Calculated properties

Crystal & Symmetry & System & Theory & Remark & Result \\
\hline
YScN$_2$ & P$\bar{3}$m1 & neutral nitrogen vacancy (next to 3 Sc and 3 Y), 48-atom supercell & HSE & doubtful & net spin moment of the cell 0.500 μB; largest spin moment on one atom 0.025 μB \\
SrGe2 & Pnma & neutral Ge vacancy (site 2 of 3), 24-atom cell & r²SCAN & - & net spin moment of the cell 2 μB; largest spin moment on one atom 0.168 μB \\
wurtzite GaN & P63mc & Au substituting for Ga, 25% Au & TM & doubtful & net spin moment of the cell 0.139 μB; largest spin moment on one atom 0.061 μB \\
BaMgS$_2$O$_8$ & R$\bar{3}$ & neutral sulfur vacancy, 48-atom supercell & GGA-PBEsol & - & net spin moment of the cell 6 μB; largest spin moment on one atom 1.386 μB \\
TaCo$_4$Ag & F$\bar{4}$3m & neutral silver-on-cobalt antisite, 24-atom supercell & HSE & doubtful & net spin moment of the cell 23.5 μB \\
InAlSe$_3$ & - & arsenic substitutional on selenium (next to 3 Al) in a sheet, 4.76% As substitution & r²SCAN & doubtful: the moment doesn't fit the electron count, so bands are partly filled on this k-mesh & net spin moment of the cell 0.799 μB; largest spin moment on one atom 0.081 μB \\
nickel diselenide & - & bromine substitutional on selenium in a sheet, 5.56% Br substitution & GGA-PBEsol & - & net spin moment of the cell 1 μB; largest spin moment on one atom 0.200 μB \\
M'-yttrium tantalate & P2/c & tin substitutional on tantalum, 1 of 4 replaced & DFT-LDA & - & net spin moment of the cell 1 μB; largest spin moment on one atom 0.260 μB \\
BaPb$_2$S$_3$ & P$\bar{3}$m1 & phosphorus substitutional on sulfur (next to 3 Ba and 3 Pb), 16.7% P substitution & r²SCANh & doubtful & net spin moment of the cell 0.250 μB; largest spin moment on one atom 0.072 μB \\
coloradoite (mercury telluride) & - & manganese substitutional on mercury, 1 of 16 replaced & r²SCAN+rVV10 & - & net spin moment of the cell 4.926 μB; largest spin moment on one atom 4.455 μB \\
ZrRuIrAl & F$\bar{4}$3m & cobalt substitutional on ruthenium, 1 of 8 replaced & AM05 & doubtful & net spin moment of the cell 0.466 μB; largest spin moment on one atom 0.482 μB \\
cubic inverse perovskite Ca$_3$GeO & - & chlorine substitutional on germanium, 1 of 8 replaced & CAM-B3LYP & doubtful & net spin moment of the cell 3 μB \\